First-principles data

Formula & Symmetry & System & Theory & Volume [Å³/atom] \\
\hline
HfZrO4 & Cmmm & +3% uniaxial strain along [001] & LAK & 13.0 \\